* TaON (space group Pmn21), wavelength: 193: HSE06 193 nm refractive index calculated with the HSE06 hybrid functional 1.91, Δn at 193 nm (HSE06 bands) 0.385